Calculated properties

We ran HSE on an Y$_{2}$PdAg(110) slab [P4/mmm, No. 123] (5.0 Å thick) and found that its work function Φ is 2.98 eV.